HgGaAlSe4 (space group I-4)
functional: rMS-RPBEl
me*: 0.17 mₑ